DFT results

The etch step *TiF + HF(g) → *TiF-F + H (on 1 OH) (HF splitting its H-F bond; once the site has reacted with 1 HF) on bare anatase TiO2(001) (1.28 nm² cell) was studied in HSE06-D3(BJ)//r2SCAN+rVV10 (remark: not checked against measurements; other bonds change too), where its reaction energy ΔE for the same dissociation step (most stable product found relative to the isolated reactants, possibly bonded differently than in the equation) equals -0.76 eV. Within rev-vdW-DF2//r2SCAN+rVV10, the etch step HCl(g) → Cl (on 1 Ga) + H (on 1 O) (HCl splitting its H-Cl bond, starting over Zn and O) on amorphous InGaZnO4 with 6.9 OH per nm² (1.16 nm² cell) (remark: not checked against measurements; one patch of a glass that a learned potential made; other bonds change too; the surface is metastable, as it has a lower form) is found to have a reaction energy ΔE for the same dissociation step (most stable product found relative to the isolated reactants, possibly bonded differently than in the equation) of -1.55 eV. The etch step *ZnF2 + HF(g) → *ZnF2-F + H (on 1 O) (HF splitting its H-F bond) on fluorine-passivated wurtzite ZnO(10-10) with 11.9 fluorine atoms per nm² (1.34 nm² supercell) was studied in ωB97M-V//r2SCAN+rVV10 (remark: not checked against measurements; an adsorbed atom ends beneath the surface; other bonds change too; the surface is metastable, as it has a lower form), where its reaction energy ΔE for the same dissociation step (most stable product found relative to the isolated reactants, possibly bonded differently than in the equation) equals -1.13 eV.